First-principles data

Task: estimate the PET-OMat-S (machine-learned potential) result for Bi1 Se1 Te1 Tl1 in P-6m2.
Answer: elastic stiffness c44 14.42 GPa, Hill-averaged Poisson ratio 0.309, longitudinal sound speed in the polycrystalline material 2.550 km s⁻¹, polycrystalline shear wave velocity 1.340 km s⁻¹ and elastic-constant Debye temperature TD 138.2 K

Q: What does DFT (PBEsol) give for Al2 Cd1 Co4 Mn1 in Pmmm?
A: The electronic DOS in a window of about ±0.2 eV centered on the Fermi energy is 0.638 states/eV per atom, the spin polarization near the Fermi level is 24.84 %, the isotropic shear modulus μ (Hill approximation) is 90.59 GPa, the VRH Young's modulus is 233.7 GPa, the largest on-site spin moment is 2.609 μ_B and the Hill-averaged Poisson ratio is 0.290.

Q: What does mBEEF give for Co1 Ni1 Si1 in P4/nmm (remark: doubtful)?
A: The formation energy per atom is -0.3 eV atom⁻¹.

Task: estimate the RPA@r2SCAN result for Cu5 Ta1 in P4/mmm.
Answer: formation energy per atom 0.1 eV atom⁻¹

Task: estimate the DFT (r2SCAN) result for Au3 Co2 Cu5 Fe2 in Cm.
Answer: magnetic moment per atom 0.8 μB per atom

Q: What does hybrid DFT (HSE06) give for As5 In6 P1 in R3?
A: The computed min. direct gap is 0.629 eV and the median optical excitation energy is 4.246 eV.

Task: estimate the MS1 result for Mn3 S1 Te2 in P3m1 (remark: doubtful: it includes the strain energy of another functional's geometry).
Answer: formation energy per atom -0.5 eV atom⁻¹

Task: estimate the DFT (PBEsol) result for MoV2Ge in Ama2.
Answer: formation energy per atom -0.4 eV atom⁻¹

Task: estimate the DFT (PBEsol) result for HfV2WO10 in P4 (at 5 GPa).
Answer: median optical excitation energy 5.442 eV

When CdTe (phase not stated) is measured, the electron mass is 0.096 m_e (zone-centre band edge, estimated for 0 K).
Q: What does DFT-LDA give for wurtzite CdTe in P63mc?
A: The average electron effective mass is 0.06 mₑ.

Q: What does BLYP give for Fe1 Mn1 Ni5 Pt1 in Amm2 (+3% uniaxial strain along [100])?
A: The electronic DOS in a window of about ±0.2 eV centered on the Fermi energy is 0.752 states/eV per atom, the spin polarization near the Fermi level is -35.26 % and the largest on-site spin moment is 3.318 μ_B.

Task: estimate the hybrid DFT (HSE06) result for N2 Se2 Sr5 in C2/m (at 2 GPa).
Answer: distance from N to its farthest first-shell neighbor 2.763 Å and ΔV/V0 -3.973 %